HSE06 + spin-orbit coupling predicts that holes in CuInTiS4 (Imma) has a Seebeck coefficient at 900 K and a carrier concentration of 1e+18 cm⁻³ of 52 uV/K, a Seebeck coefficient at 900 K and a carrier concentration of 1e+19 cm⁻³ of 402 uV/K, a Seebeck coefficient at 900 K and a carrier concentration of 1e+20 cm⁻³ of 324 uV/K and a Seebeck coefficient at 900 K and a carrier concentration of 1e+21 cm⁻³ of 163 uV/K.
HSE06 + spin-orbit coupling predicts that holes in BaZnSn₂F₈ (P-1) has a Seebeck coefficient at 900 K and a carrier concentration of 1e+18 cm⁻³ of 749 uV/K, a Seebeck coefficient at 900 K and a carrier concentration of 1e+19 cm⁻³ of 550 uV/K, a Seebeck coefficient at 900 K and a carrier concentration of 1e+20 cm⁻³ of 352 uV/K and a Seebeck coefficient at 900 K and a carrier concentration of 1e+21 cm⁻³ of 156 uV/K.
HSE06 + spin-orbit coupling predicts that holes in rhombohedral LaAlO3 (R-3c) has a Seebeck coefficient at 900 K and a carrier concentration of 1e+18 cm⁻³ of 882 uV/K, a Seebeck coefficient at 900 K and a carrier concentration of 1e+19 cm⁻³ of 684 uV/K, a Seebeck coefficient at 900 K and a carrier concentration of 1e+20 cm⁻³ of 486 uV/K and a Seebeck coefficient at 900 K and a carrier concentration of 1e+21 cm⁻³ of 291 uV/K.
r2SCAN + spin-orbit coupling predicts that conduction-band electrons in BiPtSbO₆ (P-31c) has a Seebeck coefficient at 900 K and a carrier concentration of 1e+18 cm⁻³ of -744 uV/K, a Seebeck coefficient at 900 K and a carrier concentration of 1e+19 cm⁻³ of -546 uV/K, a Seebeck coefficient at 900 K and a carrier concentration of 1e+20 cm⁻³ of -348 uV/K and a Seebeck coefficient at 900 K and a carrier concentration of 1e+21 cm⁻³ of -151 uV/K.
HSE06 + spin-orbit coupling predicts that conduction-band electrons in C₁₀H₈CdCl₂N₂ (Pban) (remark: The electrons are so heavy that they may hop rather than move in bands, which the calculation assumes) has a Seebeck coefficient at 900 K and a carrier concentration of 1e+18 cm⁻³ of -751 uV/K, a Seebeck coefficient at 900 K and a carrier concentration of 1e+19 cm⁻³ of -553 uV/K, a Seebeck coefficient at 900 K and a carrier concentration of 1e+20 cm⁻³ of -354 uV/K and a Seebeck coefficient at 900 K and a carrier concentration of 1e+21 cm⁻³ of -147 uV/K.
HSE06 + spin-orbit coupling predicts that electrons in LaCuZnP2 (P3m1) has a Seebeck coefficient at 900 K and a carrier concentration of 1e+18 cm⁻³ of -73 uV/K, a Seebeck coefficient at 900 K and a carrier concentration of 1e+19 cm⁻³ of -299 uV/K, a Seebeck coefficient at 900 K and a carrier concentration of 1e+20 cm⁻³ of -240 uV/K and a Seebeck coefficient at 900 K and a carrier concentration of 1e+21 cm⁻³ of -100 uV/K.
r2SCAN + spin-orbit coupling gives conduction-band electrons in Cu₂SnSe₂S (Cmc2₁) (remark: The undoped crystal's own electrons and holes change the coefficient by 10 μV/K or more up to 10¹⁸ per cm³ at 300 K, up to 10¹⁹ at 600 K and up to 10²⁰ at 900 K, and the second set's often at heavier doping and lower temperature too. Those values hang on the gap, and on giving electrons and holes the same relaxation time. r2SCAN usually makes a gap too narrow. HSE06 gives these bands a gap of 0.43 eV) a Seebeck coefficient at 900 K and a carrier concentration of 1e+18 cm⁻³ of -70 uV/K, a Seebeck coefficient at 900 K and a carrier concentration of 1e+19 cm⁻³ of -82 uV/K, a Seebeck coefficient at 900 K and a carrier concentration of 1e+20 cm⁻³ of -146 uV/K and a Seebeck coefficient at 900 K and a carrier concentration of 1e+21 cm⁻³ of -100 uV/K.
r2SCAN + spin-orbit coupling gives electrons in Al4(P2S6)3 (C2) a Seebeck coefficient at 900 K and a carrier concentration of 1e+18 cm⁻³ of -697 uV/K, a Seebeck coefficient at 900 K and a carrier concentration of 1e+19 cm⁻³ of -498 uV/K, a Seebeck coefficient at 900 K and a carrier concentration of 1e+20 cm⁻³ of -302 uV/K and a Seebeck coefficient at 900 K and a carrier concentration of 1e+21 cm⁻³ of -120 uV/K.
HSE06 + spin-orbit coupling predicts that conduction-band electrons in titanium(IV) oxide(B) (C2/m) has a Seebeck coefficient at 900 K and a carrier concentration of 1e+18 cm⁻³ of -776 uV/K, a Seebeck coefficient at 900 K and a carrier concentration of 1e+19 cm⁻³ of -578 uV/K, a Seebeck coefficient at 900 K and a carrier concentration of 1e+20 cm⁻³ of -380 uV/K and a Seebeck coefficient at 900 K and a carrier concentration of 1e+21 cm⁻³ of -190 uV/K.
HSE06 + spin-orbit coupling predicts that conduction-band electrons in indium(II) sulfide (P-6m2) has a Seebeck coefficient at 900 K and a carrier concentration of 1e+18 cm⁻³ of -430 uV/K, a Seebeck coefficient at 900 K and a carrier concentration of 1e+19 cm⁻³ of -240 uV/K and a Seebeck coefficient at 900 K and a carrier concentration of 1e+20 cm⁻³ of -108 uV/K.
r2SCAN + spin-orbit coupling predicts that conduction-band electrons in chalcopyrite magnesium silicon nitride has a Seebeck coefficient at 900 K and a carrier concentration of 1e+18 cm⁻³ of -526 uV/K, a Seebeck coefficient at 900 K and a carrier concentration of 1e+19 cm⁻³ of -329 uV/K and a Seebeck coefficient at 900 K and a carrier concentration of 1e+20 cm⁻³ of -148 uV/K.
HSE06 + spin-orbit coupling gives conduction-band electrons in AgBi₃S₅ (C2/m) a Seebeck coefficient at 900 K and a carrier concentration of 1e+18 cm⁻³ of -220 uV/K, a Seebeck coefficient at 900 K and a carrier concentration of 1e+19 cm⁻³ of -347 uV/K, a Seebeck coefficient at 900 K and a carrier concentration of 1e+20 cm⁻³ of -176 uV/K and a Seebeck coefficient at 900 K and a carrier concentration of 1e+21 cm⁻³ of -43 uV/K.
r2SCAN + spin-orbit coupling predicts that holes in stannite CZGeS (remark: The undoped crystal's own electrons and holes change the coefficient by 10 μV/K or more up to 10¹⁹ per cm³ at 900 K, and the second set's often at heavier doping and lower temperature too. Those values hang on the gap, and on giving electrons and holes the same relaxation time. r2SCAN usually makes a gap too narrow. HSE06 gives these bands a gap of 1.64 eV) has a Seebeck coefficient at 900 K and a carrier concentration of 1e+18 cm⁻³ of 141 uV/K, a Seebeck coefficient at 900 K and a carrier concentration of 1e+19 cm⁻³ of 525 uV/K, a Seebeck coefficient at 900 K and a carrier concentration of 1e+20 cm⁻³ of 348 uV/K and a Seebeck coefficient at 900 K and a carrier concentration of 1e+21 cm⁻³ of 177 uV/K.
HSE06 + spin-orbit coupling gives holes in cubic nickel diarsenide a Seebeck coefficient at 900 K and a carrier concentration of 1e+18 cm⁻³ of 53 uV/K, a Seebeck coefficient at 900 K and a carrier concentration of 1e+19 cm⁻³ of 53 uV/K, a Seebeck coefficient at 900 K and a carrier concentration of 1e+20 cm⁻³ of 55 uV/K and a Seebeck coefficient at 900 K and a carrier concentration of 1e+21 cm⁻³ of 61 uV/K.
r2SCAN + spin-orbit coupling predicts that conduction-band electrons in In₂Sn₂O₇ (Fd-3m) has a Seebeck coefficient at 900 K and a carrier concentration of 1e+18 cm⁻³ of -422 uV/K, a Seebeck coefficient at 900 K and a carrier concentration of 1e+19 cm⁻³ of -233 uV/K and a Seebeck coefficient at 900 K and a carrier concentration of 1e+20 cm⁻³ of -84 uV/K.
r2SCAN + spin-orbit coupling predicts that holes in Ba₇Pd(BO₃)₆ (R-3) (remark: The holes are so heavy that they may hop rather than move in bands, which the calculation assumes) has a Seebeck coefficient at 900 K and a carrier concentration of 1e+18 cm⁻³ of 824 uV/K, a Seebeck coefficient at 900 K and a carrier concentration of 1e+19 cm⁻³ of 625 uV/K, a Seebeck coefficient at 900 K and a carrier concentration of 1e+20 cm⁻³ of 427 uV/K and a Seebeck coefficient at 900 K and a carrier concentration of 1e+21 cm⁻³ of 228 uV/K.
HSE06 + spin-orbit coupling predicts that conduction-band electrons in Ca₅Nb₄O₁₅ (P-3m1) has a Seebeck coefficient at 900 K and a carrier concentration of 1e+18 cm⁻³ of -792 uV/K, a Seebeck coefficient at 900 K and a carrier concentration of 1e+19 cm⁻³ of -593 uV/K, a Seebeck coefficient at 900 K and a carrier concentration of 1e+20 cm⁻³ of -396 uV/K and a Seebeck coefficient at 900 K and a carrier concentration of 1e+21 cm⁻³ of -199 uV/K.
HSE06 + spin-orbit coupling gives holes in AgAlSiSe₄ (I-4) a Seebeck coefficient at 900 K and a carrier concentration of 1e+18 cm⁻³ of 768 uV/K, a Seebeck coefficient at 900 K and a carrier concentration of 1e+19 cm⁻³ of 569 uV/K, a Seebeck coefficient at 900 K and a carrier concentration of 1e+20 cm⁻³ of 372 uV/K and a Seebeck coefficient at 900 K and a carrier concentration of 1e+21 cm⁻³ of 179 uV/K.
r2SCAN + spin-orbit coupling gives conduction-band electrons in Cu₂HgSiSe₃S (Cm) (remark: The undoped crystal's own electrons and holes change the coefficient by 10 μV/K or more up to 10¹⁸ per cm³ at 600 K and up to 10¹⁹ at 900 K, and the second set's often at heavier doping and lower temperature too. Those values hang on the gap, and on giving electrons and holes the same relaxation time. r2SCAN usually makes a gap too narrow. HSE06 gives these bands a gap of 1.05 eV) a Seebeck coefficient at 900 K and a carrier concentration of 1e+18 cm⁻³ of -162 uV/K, a Seebeck coefficient at 900 K and a carrier concentration of 1e+19 cm⁻³ of -197 uV/K and a Seebeck coefficient at 900 K and a carrier concentration of 1e+20 cm⁻³ of -143 uV/K.
HSE06 + spin-orbit coupling predicts that electrons in CsYMo2O8 (P2/c) has a Seebeck coefficient at 900 K and a carrier concentration of 1e+18 cm⁻³ of -788 uV/K, a Seebeck coefficient at 900 K and a carrier concentration of 1e+19 cm⁻³ of -589 uV/K, a Seebeck coefficient at 900 K and a carrier concentration of 1e+20 cm⁻³ of -392 uV/K and a Seebeck coefficient at 900 K and a carrier concentration of 1e+21 cm⁻³ of -200 uV/K.
HSE06 + spin-orbit coupling gives holes in Ca2ScGaS5 (Cmc21) a Seebeck coefficient at 900 K and a carrier concentration of 1e+18 cm⁻³ of 718 uV/K, a Seebeck coefficient at 900 K and a carrier concentration of 1e+19 cm⁻³ of 520 uV/K, a Seebeck coefficient at 900 K and a carrier concentration of 1e+20 cm⁻³ of 326 uV/K and a Seebeck coefficient at 900 K and a carrier concentration of 1e+21 cm⁻³ of 154 uV/K.
r2SCAN + spin-orbit coupling gives electrons in Al3O3N (R-3m) a Seebeck coefficient at 900 K and a carrier concentration of 1e+18 cm⁻³ of -515 uV/K, a Seebeck coefficient at 900 K and a carrier concentration of 1e+19 cm⁻³ of -319 uV/K and a Seebeck coefficient at 900 K and a carrier concentration of 1e+20 cm⁻³ of -141 uV/K.
HSE06 + spin-orbit coupling gives holes in SrSiP₂ (I-42d) a Seebeck coefficient at 900 K and a carrier concentration of 1e+18 cm⁻³ of 540 uV/K, a Seebeck coefficient at 900 K and a carrier concentration of 1e+19 cm⁻³ of 343 uV/K and a Seebeck coefficient at 900 K and a carrier concentration of 1e+20 cm⁻³ of 164 uV/K.
HSE06 + spin-orbit coupling predicts that holes in TlBa₂SbO₆ (Fm-3m) has a Seebeck coefficient at 900 K and a carrier concentration of 1e+18 cm⁻³ of 668 uV/K, a Seebeck coefficient at 900 K and a carrier concentration of 1e+19 cm⁻³ of 651 uV/K, a Seebeck coefficient at 900 K and a carrier concentration of 1e+20 cm⁻³ of 455 uV/K and a Seebeck coefficient at 900 K and a carrier concentration of 1e+21 cm⁻³ of 261 uV/K.
r2SCAN + spin-orbit coupling predicts that electrons in Cu3PS4 (Pmn21) has a Seebeck coefficient at 900 K and a carrier concentration of 1e+18 cm⁻³ of -742 uV/K, a Seebeck coefficient at 900 K and a carrier concentration of 1e+19 cm⁻³ of -550 uV/K, a Seebeck coefficient at 900 K and a carrier concentration of 1e+20 cm⁻³ of -352 uV/K and a Seebeck coefficient at 900 K and a carrier concentration of 1e+21 cm⁻³ of -159 uV/K.
r2SCAN + spin-orbit coupling predicts that electrons in zinc-blende HgSe (F-43m) (remark: The undoped crystal's own electrons and holes change the coefficient by 10 μV/K or more up to 10¹⁸ per cm³ at 300 K, up to 10¹⁹ at 600 K and up to 10¹⁹ at 900 K, and the second set's often at heavier doping and lower temperature too. Those values hang on the overlap, and on giving electrons and holes the same relaxation time. r2SCAN can close a real gap. HSE06 gives these bands no gap) has a Seebeck coefficient at 900 K and a carrier concentration of 1e+18 cm⁻³ of -37 uV/K, a Seebeck coefficient at 900 K and a carrier concentration of 1e+19 cm⁻³ of -57 uV/K and a Seebeck coefficient at 900 K and a carrier concentration of 1e+20 cm⁻³ of -71 uV/K.
HSE06 + spin-orbit coupling predicts that holes in ditin trioxide (C2/m) has a Seebeck coefficient at 900 K and a carrier concentration of 1e+18 cm⁻³ of 740 uV/K, a Seebeck coefficient at 900 K and a carrier concentration of 1e+19 cm⁻³ of 542 uV/K, a Seebeck coefficient at 900 K and a carrier concentration of 1e+20 cm⁻³ of 344 uV/K and a Seebeck coefficient at 900 K and a carrier concentration of 1e+21 cm⁻³ of 149 uV/K.
r2SCAN + spin-orbit coupling gives holes in LaY₁₅O₂₄ (C2) (remark: The holes are so heavy that they may hop rather than move in bands, which the calculation assumes) a Seebeck coefficient at 900 K and a carrier concentration of 1e+18 cm⁻³ of 838 uV/K, a Seebeck coefficient at 900 K and a carrier concentration of 1e+19 cm⁻³ of 640 uV/K, a Seebeck coefficient at 900 K and a carrier concentration of 1e+20 cm⁻³ of 442 uV/K and a Seebeck coefficient at 900 K and a carrier concentration of 1e+21 cm⁻³ of 245 uV/K.
HSE06 + spin-orbit coupling gives conduction-band electrons in Si₂SeS₃ (Cm) a Seebeck coefficient at 900 K and a carrier concentration of 1e+18 cm⁻³ of -668 uV/K, a Seebeck coefficient at 900 K and a carrier concentration of 1e+19 cm⁻³ of -470 uV/K, a Seebeck coefficient at 900 K and a carrier concentration of 1e+20 cm⁻³ of -275 uV/K and a Seebeck coefficient at 900 K and a carrier concentration of 1e+21 cm⁻³ of -107 uV/K.
r2SCAN + spin-orbit coupling gives conduction-band electrons in LaBiF₆ (Amm2) a Seebeck coefficient at 900 K and a carrier concentration of 1e+18 cm⁻³ of -736 uV/K, a Seebeck coefficient at 900 K and a carrier concentration of 1e+19 cm⁻³ of -537 uV/K, a Seebeck coefficient at 900 K and a carrier concentration of 1e+20 cm⁻³ of -340 uV/K and a Seebeck coefficient at 900 K and a carrier concentration of 1e+21 cm⁻³ of -158 uV/K.
r2SCAN + spin-orbit coupling predicts that holes in monoclinic RhBi₂ (remark: The undoped crystal's own electrons and holes change the coefficient by 10 μV/K or more up to 10²⁰ per cm³ at 300 K, up to 10²¹ at 600 K and up to 10²¹ at 900 K, and the second set's often at heavier doping and lower temperature too. Those values, of which some even have their sign reversed, hang on the overlap, and on giving electrons and holes the same relaxation time. HSE06 gives these bands no gap) has a Seebeck coefficient at 900 K and a carrier concentration of 1e+18 cm⁻³ of -13 uV/K, a Seebeck coefficient at 900 K and a carrier concentration of 1e+19 cm⁻³ of -12 uV/K, a Seebeck coefficient at 900 K and a carrier concentration of 1e+20 cm⁻³ of 0 uV/K and a Seebeck coefficient at 900 K and a carrier concentration of 1e+21 cm⁻³ of 68 uV/K.
r2SCAN + spin-orbit coupling predicts that holes in HoCuGe (P6₃/mmc) (remark: The undoped crystal's own electrons and holes change the coefficient by 10 μV/K or more up to 10²¹ per cm³ at 300 K, up to 10²¹ at 600 K and up to 10²¹ at 900 K, and the second set's often at heavier doping and lower temperature too. Those values, of which some even have their sign reversed, hang on the overlap, and on giving electrons and holes the same relaxation time. r2SCAN can close a real gap. In the DFT code and without spin-orbit coupling, HSE06 gives these bands no gap) has a Seebeck coefficient at 900 K and a carrier concentration of 1e+18 cm⁻³ of -33 uV/K, a Seebeck coefficient at 900 K and a carrier concentration of 1e+19 cm⁻³ of -33 uV/K, a Seebeck coefficient at 900 K and a carrier concentration of 1e+20 cm⁻³ of -32 uV/K and a Seebeck coefficient at 900 K and a carrier concentration of 1e+21 cm⁻³ of -19 uV/K.